aqueous conversion of [WF6(H2O)] (capped trigonal prismatic, singlet) to [WF6] (octahedral, singlet), stoichiometry completed with H₂O(l) / r2SCAN-D4/SMD//B3LYP-D4 with no outer waters (remark: not checked against measurements) / standard free energy change ΔG° at 25 °C: -3.5 kJ mol⁻¹
bare W(110), reaction HfCp(NMe2)3 → C11H22HfN3* + H* (by C-H scission; HfCp(NMe2)3 = (cyclopentadienyl)tris(dimethylamido)hafnium) at a full inhibitor layer of hexanethiol (bound by HexSH → C6H13S* + ½ H2; 6.1 per nm²), 1.48 nm² cell, gas at 10 Pa / transition-state theory on r2SCAN+rVV10 (remark: not checked against measurements; from a constrained structure, not a true saddle; other bonds change too; the inhibitors move aside, over an unknown barrier; with estimated vibrations) / log10 of the pre-exponential factor for the reaction from the adsorbed state in s⁻¹ at 250 °C: 8.2 / log10 of the surface reaction rate constant relative to the adsorbed state, k in s⁻¹, T = 250 °C: -99.3
isolated Mo atom adsorbed at the B-type ledge of Cu(111) (triangular microfacet geometry) / transition-state theory on PBEsol with r2SCAN+rVV10's prefactor (remark: the same calculation in r2SCAN+rVV10 missed its lab check on barriers; the adatom is metastable, as it's lower once it enters or rearranges the surface; the prefactor is assumed, and may be tenfold off; only a scale, as the barrier is under 3 kT) / push-out rate per path for descending the step at 25 °C: 8.6e+10 s⁻¹ / push-out rate per path for descending the step at 100 °C: 1.4e+11 s⁻¹ / push-out rate per path for descending the step at 250 °C: 2.3e+11 s⁻¹ / push-out rate per path for descending the step at 400 °C: 3.1e+11 s⁻¹
gas-phase dissociative electron attachment e⁻ + IrMe2 → IrMe⁻ + CH3 / ωB97M-V//ωB97X-D3(BJ) (remark: not checked against measurements) / 0 K thermochemical threshold energy: 1.63 eV
cubic BN (space group F-43m, no. 216), under uniaxial tension along [110], all other stress components relaxed / r²SCAN / smallest Christoffel matrix eigenvalue ρv² over all directions at 10% tensile strain: 213.1 GPa / smallest Christoffel matrix eigenvalue ρv² over all directions at 12.5% tensile strain: 145.8 GPa
non-crystalline In–Ga–Zn oxide with [In]:[Ga]:[Zn] = 1:2:1, O atom (bonded to 1 Ga and 2 Zn; 2.51 Å from the defect) at an O vacancy holding one H (charge +1; as H on metal; the missing O was bonded to 1 In, 2 Ga and 1 Zn; nearest metals Ga at 1.8 Å, Ga at 2.1 Å, In at 2.2 Å, Zn at 2.4 Å and Zn at 3.6 Å) / HSE06 on r2SCAN geometries (remark: such values missed their lab check; a learned potential made the glass) / ¹⁷O C_Q: 4.37 MHz
MoOBr4_ads on molybdenum (110) / r2SCAN+rVV10//rev-vdW-DF2 (remark: the same calculation in rev-vdW-DF2 missed its lab check on binding energies; some starts fell apart, so it may be short-lived) / ΔG_ads (harmonic approximation, 200 °C, 10 Pa): -5.84 eV / ΔG_ads (harmonic approximation, 300 °C, 10 Pa): -5.56 eV / ΔG_ads (harmonic approximation, 400 °C, 10 Pa): -5.29 eV
gaseous BClBr, name: bromochloroboron / binary-encounter-Bethe (BEB) theory on Hartree-Fock orbitals with an ωB97M-V threshold (remark: not checked against measurements) / total electron ionization (EI) cross-section maximum: 8.72 Å² / position of the maximum in the electron ionisation cross-section: 66 eV
indium zinc oxide (amorphous, 1 In per 2 Zn), O atom (bonded to 1 In and 3 Zn; 3.30 Å from the defect) at an O vacancy (charge 0; the missing O was bonded to 2 In and 3 Zn; nearest metals Zn at 2.0 Å, In at 2.0 Å, Zn at 2.1 Å, In at 2.2 Å and Zn at 2.5 Å) / r²SCAN (remark: not checked against measurements; a learned potential made the glass; it may ionize in a larger cell; with the core hole its sign may differ) / O 1s binding energy shift in the initial-state approximation, relative to the O mean in the pristine film: 0.05 eV / initial-state oxygen 1s core-electron binding energy minus that of the same atom without the defect: -0.21 eV
BH2Cl_ads on rhodium (211) / detailed balance with unit sticking on optB88-vdW//rev-vdW-DF2 (remark: the same calculation in rev-vdW-DF2 missed its lab check on binding energies) / desorption rate constant at 200 °C, log10(k/s⁻¹): -7.8 / desorption rate constant at 300 °C, log10(k/s⁻¹): -3.5 / desorption rate constant at 400 °C, log10(k/s⁻¹): -0.5
single interstitial Sc atom in a-SiO2, q = +1, E_F = E_g/2 above the VBM, average of the lowest-energy sites of all cells / DD-PBE0 on r2SCAN geometries (remark: not checked against measurements; a learned potential made the glass) / solution energy with a gas-phase Sc atom as reference: -4.78 eV
non-crystalline In–Ga–Zn oxide with [In]:[Ga]:[Zn] = 1:3:2, In atom (bonded to 6 O at 2.04 to 2.48 Å), undefected host, quenched structure no. 1 / r²SCAN (remark: such values missed their lab check, which had only other elements; a learned potential made the glass) / ¹¹⁵In NQCC (C_Q): 337 MHz / η (EFG): 0.58
YMgAg (space group P-62m), r2SCAN structure / r2SCAN + spin-orbit coupling + Boltzmann transport with a constant relaxation time (remark: the same calculation in r2SCAN missed its lab check on Hall coefficients for a constant mean free path; so anisotropic that a polycrystal's value can lie far from the mean) / ordinary Hall effect (OHE) coefficient in a weak a-axis magnetic field at 295 K (negative for electrons): 3.93 ×10⁻¹⁰ m³/C / ordinary Hall resistivity per unit field ρ_H/B at 295 K for weak B along c (negative for electron-like conduction): 7.68 ×10⁻¹⁰ m³/C / ordinary R_H at 295 K (low-field limit, directional average, negative if electron-like): 5.18 ×10⁻¹⁰ m³/C
unsupported (001) nanosheet comprising 6 cationic layers of m-HfO2 (P21/c), ε_xx = ε_yy = -3%, clean slab / LDA on r2SCAN+rVV10 geometries (remark: not checked against measurements) / γ_surf (mean of both faces, relative to the equally strained crystal): 1.86 J/m² / energy above the unstrained bulk P21/c phase: 531.4 meV per cation / E_rel of the parent bulk at equal strain (ref. unstrained bulk m-phase, P21/c): 51.8 meV per cation / absolute vacuum-level difference between the two surfaces: 0.00 eV
CrB-type ScSi (space group Cmcm), (111) top surface, current along [1-10], single crystal with fully diffuse surfaces / r2SCAN + a Boltzmann size-effect model (remark: not checked against measurements; its bulk resistivity comes from a calculation that missed its lab check) / 295 K resistivity of a 5 nm-thick film: 74.5 uOhm cm / 295 K resistivity of a 10 nm-thick film: 53.3 uOhm cm / 295 K resistivity of a 20 nm-thick film: 42.4 uOhm cm
gallium zinc oxide (amorphous, 1 Ga per 5 Zn), O atom (bonded to 4 Zn; 2.47 Å from the defect) at interstitial H (charge +1; as a hydroxyl; nearest metals Zn at 2.3 Å, Zn at 2.4 Å, Zn at 2.5 Å, Zn at 2.7 Å and Zn at 2.7 Å) / LAK on r2SCAN geometries (remark: such values missed their lab check; a learned potential made the glass; includes a lasting rearrangement of the glass) / ¹⁷O C_Q: -2.02 MHz
dissociation step *CH3C → *CH3 + *C on the (10-15) facet of Ru / r2SCAN+rVV10//rev-vdW-DF2 (remark: not checked against measurements) / reaction energy with each species adsorbed separately: -0.18 eV
gas-phase reaction Fe(allyl)2 → Fe(allyl) + allyl / a collision-limit estimate on CCSD(T)//PBE0-D3(BJ) (remark: not checked against measurements; a ground state's spin is unsure; a large T1 diagnostic; the program warned about an electronic state) / log10 k_∞ (s⁻¹), upper bound, 200 °C: -19.9 / log10 k_∞ (s⁻¹), upper bound, 300 °C: -12.9 / log10 k_∞ (s⁻¹), upper bound, 400 °C: -8.1
non-crystalline In–Ga–Zn oxide with [In]:[Ga]:[Zn] = 1:4:1, O atom (bonded to 1 In, 1 Ga and 2 Zn; 2.65 Å from the defect) at an O vacancy holding one H (charge -1; as H on metal; the missing O was bonded to 1 In and 2 Ga; nearest metals Ga at 1.5 Å, In at 1.6 Å, Ga at 2.3 Å, Ga at 3.3 Å and Zn at 3.6 Å) / LAK on r2SCAN geometries (remark: such values missed their lab check; a learned potential made the glass; metals trap two of the electrons, and in HSE06 such forms are almost never as stable as charge +1) / ¹⁷O C_Q: 2.19 MHz
5-atom Co cluster on the TiN(111) surface terminated with a monolayer of F substituting for the next N layer, lowest-energy structure found, unreacted with the surface / r2SCAN+rVV10 (remark: this method missed its lab check; rests on an intact structure that is metastable against reacting with the surface; an idealized termination) / average adatom–adatom binding energy per atom of the cluster, isolated-adatom reference (positive = attractive): 1.33 eV / detachment energy of one atom to an isolated adatom: 2.31 eV / cluster binding energy per atom with respect to atoms in vacuum (> 0 if bound): 2.27 eV / energy required to break up into separate 3- and 2-atom clusters on the surface: 3.38 eV
cubic Si (space group Fd-3m, no. 227), under uniaxial tension along [221], all other stress components relaxed / r²SCAN (remark: on a k-mesh that may miss the band edges) / calculated bandgap under a tensile strain of 27.5%: 0.00 eV
reaction AlH(NH3)(g) → Al(NH3)(g) + H(g) / CCSD(T)//ωB97X-D3(BJ) (remark: not checked against measurements; a structure keeps a stray imaginary mode) / D_0: 3.09 eV
AlClI2* → AlClI* + I* on the Al-terminated θ-CuAl2(001) surface / rev-vdW-DF2 (remark: this method missed its lab check) / energy barrier for the surface reaction from the adsorbed initial state: 0.18 eV / apparent activation barrier, referenced to the gas-phase reactant: -1.93 eV
gas-phase dissociative ionization e⁻ + Te(iPr)F → Te(iPr) + F⁺ + 2 e⁻ / CCSD(T)//ωB97X-D3(BJ) (remark: not checked against measurements; a structure keeps a stray imaginary mode) / 0 K thermochemical threshold energy: 20.94 eV
Ba-substituted rocksalt MgO (1 Ba_Mg per 16-f.u. cell), stress-free, space group Im-3m / LDA (remark: not checked against measurements) / calculated VBM–CBM gap: 3.98 eV
an isolated pair of neutral Sr and Xe atoms, lowest electronic state found / scalar-relativistic r2SCAN / relative energy E_rel of the second-lowest vs. the lowest electronic configuration found at 0.35 Å: 0.72 eV / relative energy E_rel of the second-lowest vs. the lowest electronic configuration found at 0.4 Å: 0.07 eV / relative energy E_rel of the second-lowest vs. the lowest electronic configuration found at 0.5 Å: 0.36 eV / relative energy E_rel of the second-lowest vs. the lowest electronic configuration found at 0.6 Å: 0.35 eV / relative energy E_rel of the second-lowest vs. the lowest electronic configuration found at 1 Å: 0.92 eV / relative energy E_rel of the second-lowest vs. the lowest electronic configuration found at 1.1 Å: 0.13 eV
quartz (SiO2) (space group P3221, no. 154), C_Si–Ga_Si complex, q = 0, S = 1/2, approximately C1 symmetry / r2SCAN on HSE06 geometries / total spin-up minus spin-down population of the C atoms: 0.00 electrons / total spin-up minus spin-down population of the Ga atoms: 0.00 electrons / total spin-up minus spin-down population of the O atoms: 1.01 electrons / total spin-up minus spin-down population of the Si atoms: -0.01 electrons
non-crystalline In–Ga–Zn oxide with [In]:[Ga]:[Zn] = 1:1:4, O atom (bonded to 4 Zn; 3.14 Å from the defect) at interstitial H (charge -1; as a hydroxyl; nearest metals Zn at 2.5 Å, Zn at 2.6 Å, In at 2.7 Å, In at 2.8 Å and Zn at 2.9 Å) / HSE06 on r2SCAN geometries (remark: such values missed their lab check; a learned potential made the glass; it may ionize in a larger cell; metals trap two of the electrons, and in HSE06 such forms are almost never as stable as charge +1; the sign means little, as η is near 1) / ¹⁷O C_Q: -1.94 MHz
clean m-ZrO2(-111), surface Zr atom (bonded to 6 O, and to 2 F of the adsorbate; 0.4 Å below the adsorbate-free surface's top heavy atom) beside reacted XeF2 (split into Xe (on Zr) and 2 × F (on Zr)), adsorbed at a surface density of 0.75 × 10¹⁴ per cm² / r2SCAN ΔSCF on r2SCAN+rVV10 geometries (remark: its lab check passed, but had no case like this; its calibration, in a metal, may not carry over; other products may be lower; less sure for a transition metal in a compound) / Zr 3d5/2 BE (vs. E_vac of the adsorbate-free surface, one-point calibration to experiment): 186.82 eV
gas-phase dissociative electron attachment e⁻ + SiMe3(CH2tBu) → SiMe2(CH2tBu) + CH3⁻ / PBE0-D3(BJ)//ωB97X-D3(BJ) (remark: not checked against measurements) / 0 K thermochemical threshold energy: 3.79 eV
monoclinic InGaZnO4 (space group P2/m, no. 10), Al_Ga–Zn_Ga complex, Ga and Zn ordered in rows, charge 0, spin 1/2, about Cs symmetry, nucleus: O with 1 Al at 1.84 Å and 2 Zn at 2.09 to 2.10 Å, with the most spin / r2SCAN on HSE06 geometries / C_Q(¹⁷O): -8.51 MHz / Voronoi atomic spin population ρ: 0.590 electrons
homogeneous gas reaction in which TiCl4 and SiH2Cl2 swap ligands to yield TiHCl3 and SiHCl3 / transition-state theory with Eckart tunneling on r2SCAN-D4//ωB97X-D3(BJ) (remark: not checked against measurements; part of the path wasn't followed, so the barrier may be higher) / log₁₀[k_∞(100 °C)/(cm³ molec⁻¹ s⁻¹)]: -29.5 / log₁₀[k_∞(200 °C)/(cm³ molec⁻¹ s⁻¹)]: -26.4 / log₁₀[k_∞(300 °C)/(cm³ molec⁻¹ s⁻¹)]: -24.3 / log₁₀[k_∞(400 °C)/(cm³ molec⁻¹ s⁻¹)]: -22.8